Relaxed structures from a DFT study of Nb on Zr's site in free-standing monolayer 1T-ZrS2

They can include metastable forms and reference structures, such as a clean host or a free molecule. Learned potentials proposed many of the starting structures, and made any amorphous part.

A slab (NbS72Zr35, charge -1, net moment 2 μB), relaxed in rev-vdW-DF2:
108
Lattice="21.9866 0 0 -10.9933 19.041 0 0 0 19" pbc="T T F"
S 1.761 1.026 8.041
S 16.512 1.05 8.03
S 20.209 1.024 8.01
S 12.831 1.055 8.045
S 0.012 4.214 8.026
S 3.648 4.215 8.049
S 10.994 4.23 8.048
S 14.669 4.225 8.04
S 18.342 4.215 8.031
S -1.827 7.398 8.041
S 1.832 7.397 8.046
S 12.827 7.405 8.048
S 16.495 7.401 8.044
S -3.665 10.582 8.047
S -0.005 10.577 8.046
S 3.666 10.577 8.045
S 14.655 10.589 8.049
S 1.831 13.756 8.046
S 5.503 13.756 8.046
S 9.166 13.774 8.047
S -0.004 16.925 8.048
S 3.672 16.924 8.041
S 7.347 16.923 8.025
S 10.983 17.004 8.04
S 5.467 1.053 8.059
S 9.151 1.055 8.05
S 7.318 4.229 8.052
S 5.494 7.399 8.05
S 9.16 7.405 8.055
S 7.332 10.583 8.05
S 10.99 10.59 8.051
S -5.508 13.768 8.052
S -1.841 13.757 8.051
S 12.814 13.782 8.059
S -7.362 16.945 8.052
S -3.684 16.928 8.053
Nb 0 0 9.502
Zr 3.59 0.005 9.525
Zr 10.993 0 9.499
Zr 14.693 0.003 9.492
Zr -1.79 3.109 9.475
Zr 1.82 3.15 9.501
Zr 5.482 3.154 9.502
Zr 9.16 3.161 9.494
Zr 12.841 3.163 9.491
Zr 16.525 3.153 9.479
Zr -0.009 6.324 9.498
Zr 3.659 6.337 9.5
Zr 7.329 6.339 9.507
Zr 11.001 6.343 9.502
Zr 14.675 6.339 9.49
Zr 18.338 6.315 9.492
Zr -5.497 9.52 9.498
Zr -1.842 9.512 9.504
Zr 1.825 9.516 9.492
Zr 5.497 9.52 9.499
Zr 9.169 9.525 9.506
Zr 12.835 9.528 9.493
Zr -7.344 12.726 9.505
Zr -3.681 12.702 9.507
Zr -0.008 12.698 9.497
Zr 3.664 12.702 9.492
Zr 7.334 12.704 9.499
Zr 11.003 12.717 9.501
Zr -5.531 15.888 9.519
Zr -1.848 15.878 9.508
Zr 1.834 15.88 9.504
Zr 5.511 15.887 9.498
Zr 9.174 15.89 9.499
Zr 12.784 15.932 9.524
Zr -3.699 19.038 9.506
Zr 7.404 19.036 9.473
S 14.677 2.114 10.945
S 18.355 2.096 10.946
S -1.822 5.259 10.939
S 12.835 5.284 10.947
S 16.501 5.274 10.945
S -3.662 8.452 10.948
S 0.003 8.452 10.947
S 3.661 8.458 10.949
S 1.833 11.635 10.943
S 5.499 11.641 10.948
S 3.675 14.812 10.948
S 1.842 17.986 10.948
S 5.527 17.988 10.939
S 0.009 2.038 10.961
S 3.646 2.118 10.975
S 7.321 2.117 10.958
S 10.997 2.116 10.951
S 1.827 5.267 10.952
S 5.491 5.285 10.953
S 9.163 5.285 10.953
S 7.327 8.464 10.954
S 10.998 8.464 10.953
S 14.659 8.459 10.95
S -5.502 11.64 10.953
S -1.834 11.636 10.95
S 9.162 11.644 10.952
S 12.821 11.643 10.957
S -7.348 14.826 10.967
S -3.676 14.816 10.958
S -0.001 14.811 10.951
S 7.345 14.825 10.951
S 10.981 14.826 10.973
S -9.214 18.016 10.99
S -5.519 17.991 10.968
S -1.838 17.986 10.954
S 9.231 18.015 10.96
